Simulation summary

Q: What does HSE06 on r2SCAN geometries give for a Ga atom (bonded to 4 O; 3.54 Å from the defect) at an O vacancy holding two H (charge 0; as two H on metals; the missing O was bonded to 2 In, 1 Ga and 1 Zn; nearest metals In at 2.0 Å, Ga at 2.3 Å, In at 2.5 Å, Zn at 2.5 Å and Zn at 3.4 Å) in underdense amorphous InGaZnO4 of density 4.75 g/cm³ (remark: such values missed their lab check; a learned potential made the glass; the sign means little, as η is near 1)?
A: The quadrupole interaction constant C_Q of the ⁷¹Ga nucleus is -19.0 MHz.

Task: estimate the PBEsol on r2SCAN geometries result for a struck O lattice atom in HfO2 (monoclinic baddeleyite structure, axes a < b < c, β = 99°, bonded to 3 Hf, 192-atom cell at 0 K, kicked about 3° off the line of one of its bonds, towards that neighbour, 3° from pointing at a bonded neighbour, 68° from the c axis, on a line that passes 0.1 Å from the Hf atom 2.0 Å ahead, one trajectory after a recoil of 35.7 eV) (remark: not checked against measurements; the pseudopotentials are a few % off in the closest collision).
Answer: excess potential energy ΔE_pot over the pristine lattice at the trajectory's highest-energy snapshot 32.54 eV

Task: estimate the DFT-LDA result for cubic (B1) Al0.75Sc0.25N with 18.8% Zn on the cation sublattice and 6.25% compensating vacancies on the N sublattice (zero stress, one Al27Sc12Zn9N45 special quasirandom structure (SQS)) (remark: the same calculation in r2SCAN+rVV10 missed its lab check).
Answer: total energy relative to the wurtzite structure 12.6 meV per formula unit

Q: What does r2SCAN on HSE06 geometries give for Fe on Si's site in 4H-SiC (P63mc) (4H polytype, charge +1, spin 3/2, on the hexagonal site of Si, about C3v symmetry, nucleus: C with 4 Si at 1.88 to 1.90 Å, 4.77 Å from the atom with the most spin, mean of 3 alike) (remark: the ground state is unsure; in a test radical the isotropic part was over 25% off the all-electron value)?
A: The A_iso(¹³C) is 2.35 MHz and the ¹³C anisotropic hyperfine parameter b (A∥ = a + 2b) is -0.21 MHz.